Computed values

PW91 run on KAsO2 in Pbcm, orthorhombic, biaxially strained by +2% in the (100) plane finished: E(ε) − E(0) = 3.739 meV per atom, half-trace of the in-plane stress tensor (compression negative) = 1.479 GPa